crystal & symmetry & case & functional & result \\
\hline
Bi2O5Sr2 & #14 & temperature: 300 K & r²SCAN & wavenumber below which vibrational modes carry 50% of the heat current 36 cm-1; wavenumber below which vibrational modes carry 90% of the heat current 221 cm-1 \\
nickel(II) stannate & #161 & - & r2SCAN+U and HSE06 & highest electromechanical coupling k² in the thickness-shear mode 1.0 %; max. e31,f (clamped film) 0.43 C m⁻²; highest figure of merit for piezoelectric energy harvesting 2.0 GPa \\